Computed values

orthorhombic As2 B4 P1 Sb1 in Pmm2, +1% (100) biaxial strain, out-of-plane dimension fixed by SCAN+rVV10 => energy relative to the unstrained structure 2.999 meV/atom, mean biaxial stress (tension positive) 3.577 GPa
cinnabar-type CdTe in P3121, +1% uniaxial strain along [1-100] by Stillinger-Weber (force field) => energy relative to the unstrained structure 0.228 meV/atom, applied uniaxial stress (σ > 0 for tension) 0.230 GPa
chalcopyrite copper indium telluride, -2% axial strain in the [100] direction by r2SCAN+SOC => energy relative to the unstrained structure 1.374 meV/atom, applied uniaxial stress (σ > 0 for tension) -0.709 GPa
AuGaSe2 in P42/m, -1% biaxial strain in the (110) plane by LDA => energy relative to the unstrained structure 0.970 meV/atom, mean biaxial stress (tension positive) -0.507 GPa
PtCu3 in Pm-3m, +1% uniaxial strain along [110] by MEAM (force field) => energy relative to the unstrained structure 0.510 meV/atom, applied uniaxial stress (σ > 0 for tension) 1.256 GPa
trigonal zinc silicon nitride in P3m1, uniaxial strain ∥ [11-20]: +1.5%, transverse dimensions constant by MACE-MPA-0 (machine-learned potential) => energy relative to the unstrained structure 2.129 meV/atom, applied uniaxial stress (σ > 0 for tension) 4.117 GPa
Sr2AlAsO6 in Fm-3m, -1% uniaxial strain along [111] by r²SCAN => energy relative to the unstrained structure 1.354 meV/atom, applied uniaxial stress (σ > 0 for tension) -4.068 GPa
orthorhombic zirconium germanate in Cmmm, -0.75% (001) biaxial strain by r²SCAN => energy relative to the unstrained structure 1.745 meV/atom, mean biaxial stress (tension positive) -3.012 GPa
monoclinic Bi1 Ge1 Se1 Te2 in C2, +1% (001) biaxial strain, out-of-plane dimension fixed by LDA => energy relative to the unstrained structure 1.534 meV/atom, mean biaxial stress (tension positive) 0.840 GPa
trigonal O9 Sn1 Sr3 Ti2 in P-3m1, -2.4% axial strain in the [11-20] direction by GGA-PBEsol => energy relative to the unstrained structure 5.878 meV/atom, applied uniaxial stress (σ > 0 for tension) -6.404 GPa
half-Heusler NbIrGe in F-43m, +1.5% axial strain in the [111] direction by GGA-PBEsol => energy relative to the unstrained structure 2.899 meV/atom, applied uniaxial stress (σ > 0 for tension) 3.685 GPa
trigonal Pb2 S2 Sn1 Te1 in P-3m1, uniaxial strain ∥ [0001]: +2.4%, transverse dimensions constant by r²SCAN => energy relative to the unstrained structure 3.670 meV/atom, applied uniaxial stress (σ > 0 for tension) 1.754 GPa
tetragonal Fe1 Ni2 Ru1 Y4 in I4/mmm, -0.75% (110) biaxial strain by PET-OMat-S (machine-learned potential) => energy relative to the unstrained structure 1.074 meV/atom, mean biaxial stress (tension positive) -1.220 GPa
orthorhombic Al1 As2 Ga3 P2 in Fmm2, applied [010]–[001] shear of +1.8% by WC => energy relative to the unstrained structure 1.277 meV/atom, shear stress τ 1.034 GPa
orthorhombic Si3 Sn1 in Cmcm, -1.5% (100) biaxial strain by GGA-PBEsol (remark: doubtful) => energy relative to the unstrained structure 3.845 meV/atom
hafnon (hafnium silicate), -1% (100) biaxial strain by WC => energy relative to the unstrained structure 3.895 meV/atom, mean biaxial stress (tension positive) -5.981 GPa
orthorhombic As2 Ga2 In3 P3 in Imm2, -1% (001) biaxial strain by GGA-PBEsol => energy relative to the unstrained structure 1.497 meV/atom, mean biaxial stress (tension positive) -1.001 GPa
trigonal Ag1 Cl3 Mg1 in P-31m, +2.4% (11-20) biaxial strain, out-of-plane dimension fixed by LDA => energy relative to the unstrained structure 6.788 meV/atom, mean biaxial stress (tension positive) 2.034 GPa
trigonal Al1 N2 Y1 in P3m1, -1.5% (10-10) biaxial strain by r²SCAN => energy relative to the unstrained structure 4.628 meV/atom, mean biaxial stress (tension positive) -3.345 GPa
trigonal C4 Nb2 Si1 Ti1 in P3m1, uniaxial strain ∥ [11-20]: +2.4%, transverse dimensions constant by SevenNet-l3i5 (machine-learned potential) => energy relative to the unstrained structure 5.877 meV/atom, applied uniaxial stress (σ > 0 for tension) 5.942 GPa
TiCoSi in P-62m, +1.2% uniaxial strain along [11-20] by PET-MAD-S 1.6 (machine-learned potential) => energy relative to the unstrained structure 1.109 meV/atom, applied uniaxial stress (σ > 0 for tension) 2.409 GPa
hexagonal dihafnium sulfide in P6_3/mmc, +1.2% axial strain in the [11-20] direction by optPBE-vdW => energy relative to the unstrained structure 1.163 meV/atom, applied uniaxial stress (σ > 0 for tension) 1.730 GPa
cubic Li1 Lu1 Ni1 Sn1 in F-43m, +2% (001) biaxial strain, out-of-plane dimension fixed by r²SCAN => energy relative to the unstrained structure 8.720 meV/atom, mean biaxial stress (tension positive) 4.014 GPa
4H hexagonal silver, +1% (0001) biaxial strain by GGA-PBEsol (remark: doubtful) => energy relative to the unstrained structure 1.931 meV/atom